Computed values

Q: What does G₀W₀@r2SCAN give for LiIn$_2$S$_4$ [Fd$\bar{3}$m] (start: r²SCAN)?
A: The G0W0 quasiparticle weight at the Fermi level (r2SCAN starting point) is 0.57, the G0W0 band narrowing at the Fermi level (r2SCAN starting point) is 0.00 % and the occupied quasiparticle bandwidth from one-shot GW on r2SCAN is 5.49 eV.

Task: estimate the G₀W₀@r2SCAN result for Sr$_2$HfTaO$_6$ [P2$_1$/c] (start: r²SCAN).
Answer: G0W0 quasiparticle weight at the Fermi level (r2SCAN starting point) 0.61, G0W0 band narrowing at the Fermi level (r2SCAN starting point) 7 % and occupied quasiparticle bandwidth from one-shot GW on r2SCAN 0.71 eV

Q: What does G₀W₀@r2SCAN give for Zr5Zn4 [I4/mmm] (start: r²SCAN)?
A: The G0W0 quasiparticle weight at the Fermi level (r2SCAN starting point) is 0.69, the G0W0 band narrowing at the Fermi level (r2SCAN starting point) is 3 % and the occupied quasiparticle bandwidth from one-shot GW on r2SCAN is 8.00 eV.

Q: What does G₀W₀@r2SCAN give for V$_2$GeC [P6$_3$/mmc] (start: r²SCAN)?
A: The G0W0 quasiparticle weight at the Fermi level (r2SCAN starting point) is 0.66, the G0W0 band narrowing at the Fermi level (r2SCAN starting point) is 4 % and the occupied quasiparticle bandwidth from one-shot GW on r2SCAN is 13.96 eV.

Q: What does G₀W₀@r2SCAN give for Hf$_3$Ge$_2$ [P4/mbm] (start: r²SCAN)?
A: The G0W0 quasiparticle weight at the Fermi level (r2SCAN starting point) is 0.72, the G0W0 band narrowing at the Fermi level (r2SCAN starting point) is 1 % and the occupied quasiparticle bandwidth from one-shot GW on r2SCAN is 6.18 eV.

Task: estimate the G₀W₀@r2SCAN result for CaYSe2 [P4/mmm] (start: r²SCAN).
Answer: G0W0 quasiparticle weight at the Fermi level (r2SCAN starting point) 0.68, G0W0 band narrowing at the Fermi level (r2SCAN starting point) -2 % and occupied quasiparticle bandwidth from one-shot GW on r2SCAN 1.60 eV